Calculated properties

Calculations on MgSO3·6H2O (R3) with r2SCAN+SOC yield a valence-band spin-splitting energy of 0.00 meV and a spin-splitting energy ΔE (CB) of 0.00 meV. With r2SCAN, we obtain for trigonal Cd2Cs3F9Hg (#164) a Cs 5p electron count per atom (filled states) of 6.0, a normalized first moment of the occupied Cs 5p projected density of states about the VBM of -5.54 eV, a Hg 5d electron count per atom (filled states) of 9.9, a normalized first moment of the occupied Hg 5d projected density of states about the VBM of -3.96 eV, a Cd 4d electron count per atom (filled states) of 9.9 and a normalized first moment of the occupied Cd 4d projected density of states about the VBM of -5.56 eV. Calculations on rhombohedral BrNSr2 (#166) with r2SCAN yield a Pugh's ratio B/G of 1.63, a longitudinal speed of sound of 4.47 km/s, a transverse wave speed cT of 2.60 km/s, an average acoustic velocity of 2.88 km/s, a TD of 295 K and an amorphous limit of the lattice thermal conductivity of 0.64 W/m·K. With r2SCAN+rVV10, we obtain for triclinic C10H13NO4 (#2) an energy spacing of the two uppermost valence bands of 0.07 eV. Calculations on tetragonal Ca2Pt4Si3Zn (#115) with r2SCAN yield a Bader partial charge averaged over Ca sites of 1.45 e, a Bader partial charge averaged over Pt sites of -1.52 e, a Bader partial charge averaged over Zn sites of 0.44 e and a Bader partial charge averaged over Si sites of 0.91 e. Calculations on hexagonal AlDyZn (#194) with r2SCAN yield a real part of the dielectric function at 633 nm of -3.5 and an imaginary part of the relative permittivity at 633 nm of 11. With HSE06, we obtain for hexagonal O2Sc2Te (#194) a calculated direct band gap of 1.04 eV, a calculated electronic band gap Eg with SOC included of 0.25 eV and a calculated Eg^dir (with SOC) of 0.74 eV. With r2SCAN+rVV10, we obtain for triclinic C11H8N3NiS4 (#2) a H 1s electron count per atom (filled states) of 0.6, a normalized first moment of the occupied H 1s projected density of states about the VBM of -7.40 eV, a S 3p electron count per atom (filled states) of 4.2 and a normalized first moment of the occupied S 3p projected density of states about the VBM of -3.39 eV. Calculations on monoclinic AsGePt (#14) with r2SCAN yield a formation energy per atom of -0.5 eV/atom. With HSE06, we obtain for RbZnMnCl5 (C2/c) a largest sphere-integrated Mn moment magnitude of 4.43 μ_B. Calculations on orthorhombic BaNiO5Tm2 (#62) with r2SCAN+U (remark: 4f levels left out) yield a calculated direct band gap of 2.36 eV. Calculations on orthorhombic CuNaTe3Zr (#62) with r2SCAN+rVV10 yield a b-axis hole effective mass of 0.20 m_0, an effective mass of holes in the c direction of 1.3 m_0 and a mh* (∥ a) of 22 m_0. With r2SCAN+U, we obtain for trigonal BiCoO8P2 (#164) an atomic volume of 12 A^3/atom. With r2SCAN, we obtain for Sn2O(CO3) (P212121) an energy spacing of the two uppermost valence bands of 0.00 eV. With r2SCAN, we obtain for hexagonal BaNbS3 (#194) a Ba 5p electron count per atom (filled states) of 6.0, a normalized first moment of the occupied Ba 5p projected density of states about EF of -14.08 eV, a Nb 4d electron count per atom (filled states) of 3.9, a S 3p electron count per atom (filled states) of 4.8 and a normalized first moment of the occupied S 3p projected density of states about EF of -3.73 eV. Calculations on BaNiB2O5 (P1) with r2SCAN+U yield a G of 25.5 GPa, a Young's modulus (Y) of 66.7 GPa, a transverse contraction ratio of 0.31, a mass density of 4.21 g/cc, a bulk modulus B of 50.7 GPa and a universal elastic anisotropy index of 2.5. Calculations on monoclinic AgMn3O8 (#12) with r2SCAN+U yield a bulk modulus B of 66 GPa. With r2SCAN, we obtain for BaZn2SnSi (I4mm) a formation energy per atom of -0.4 eV/atom. Calculations on monoclinic C12H12F8I2N2 (#14) with r2SCAN+rVV10 yield a shortest C–H distance of 1.09 Å, a shortest C–N distance of 1.15 Å, a shortest C–F distance of 1.35 Å and a shortest C–I distance of 2.16 Å. Calculations on trigonal InPd3Zr2 (#164) with r2SCAN yield an ε2 at 3 eV excluding the intraband (Drude) term of 11 and an ε2 at 5 eV excluding the intraband (Drude) term of 13. Calculations on tetragonal BiNi12Sn3 (#123) with r2SCAN yield a ⟨V_Bader⟩(Ni) of 11.9 Å3, a ⟨V_Bader⟩(Sn) of 14.9 Å3 and a ⟨V_Bader⟩(Bi) of 17.7 Å3. With r2SCAN+U+rVV10, we obtain for trigonal Br6Ca2Mn (#162) a distance to the convex hull of 11 meV per atom and a mass density of 3.72 g/cc. Calculations on LaCuHf2N4 (Cmcm) with r2SCAN yield a stiffness matrix element C44 of 124 GPa, a stiffness matrix element C55 of 94.7 GPa and a stiffness matrix element C66 of 97.2 GPa. With r2SCAN, we obtain for orthorhombic Er2NiSn6 (#65) a Sn 5p electron count per atom (filled states) of 2.7 and a normalized first moment of the occupied Sn 5p projected density of states about EF of -3.12 eV.